Simulation summary

crystal, case, theory, remark, result
isolated neutral S–K diatomic system, "lowest-lying state found, unrestricted orbitals", scalar-relativistic r²SCAN, -, expectation value of S² at a separation of 0.15 Å 3.75; expectation value of S² at a separation of 0.2 Å 3.75; expectation value of S² at a separation of 0.25 Å 3.75; expectation value of S² at a separation of 0.3 Å 3.75; expectation value of S² at a separation of 0.35 Å 0.75; expectation value of S² at a separation of 0.4 Å 0.75
isolated neutral W–Pb diatomic system, "lowest-lying state found, unrestricted orbitals", scalar-relativistic Hartree-Fock, unlike r2SCAN's, number of unpaired electrons (nα − nβ) at r = 1.6 Å 4; number of unpaired electrons (nα − nβ) at r = 2.6 Å 8
β-N4Si3, "H_i-O_i, total magnetic moment 1 μB for q = -2 and 0 μB for q = -3, metastable configuration at q = -2", HSE06, one charge is never the lowest (negative U); the pair isn't bound at some charges; such values missed their lab check, "spectral width of the emission at T = 0 K (e⁻ capture, initial q = -2) 0.79 eV; emission FWHM at 0 K for hole capture in charge state -3 0.58 eV"
"P42/nmc-phase Hf0.5Zr0.5O2 whose cation sites are 6.25% Ga and whose O sites are 1.56% vacant, the vacancies compensating the dopant", "epitaxial constraint: polar phase (111), biaxial strain -3%, orientation of lowest energy for this phase, 1 SQS, Hf15Zr15Ga2O63", LDA, "the same calculation in r2SCAN+rVV10 missed its lab check; the tetragonal cell is distorted, and is tetragonal only on average", "mean static relative permittivity at constant strain 27.5; static permittivity normal to the film at fixed strain, with its fourfold axis at about 55° to the film's normal 31.1; lowest principal static κ at fixed strain 17.3; middle principal static relative permittivity at fixed strain 27.4; largest principal static εr at constant strain 37.9"